DFT results

According to r2SCAN, rhombohedral Y2Co15Ga2 (10-11) (R-3m) has a surface energy γ of 2.05 J m⁻².

According to r2SCAN, orthorhombic YPdAu2 (Pmmn) has an elongation of the equilibrium crystal habit of 1.02, a degree of flatness of the equilibrium particle shape of 1.1, a fraction of the Wulff shape covered by the predominant {hkl} family of 30 %, a surface energy weighted by Wulff facet area fractions of 1.17 J m⁻², a formation energy of a 5 nm nanoparticle of -0.637 eV atom⁻¹ and a sphericity of the equilibrium crystal shape of 0.93.

At the r2SCAN level, monoclinic Co3Ni5 (P2/m) shows a calculated density of 9.22 g/cc, a formation energy ΔEcp relative to the most competing phases of 17 meV atom⁻¹, a cohesive energy Ec of 4.68 eV atom⁻¹ and an electronic density of states at the Fermi level N(EF) of 0.89 per eV per atom.

Experimentally, HgSe (F-43m) has a formation enthalpy of -60 kJ/mol (α, 298.15 K, third-law evaluation, gas flow vapour pressure). At the r2SCAN+rVV10 level, zinc blende mercury selenide shows a formation energy from the elements of -0.23 eV atom⁻¹.

At the r2SCAN level, rhombohedral K3Cu3As2 (0001) (R-3m) (remark: may be polar) shows a surface energy γ of 0.44 J m⁻².

According to r2SCAN, cubic NiZnSn (F-43m) has a formation energy from the elements of -0.16 eV atom⁻¹.

According to r2SCAN, SrSnO3 (R-3) has a formation energy from the elements of -2.42 eV atom⁻¹.

At the r2SCAN+rVV10 level, Rh5Te8 (P-3m1) shows a net spin moment of 0.00 μB per atom.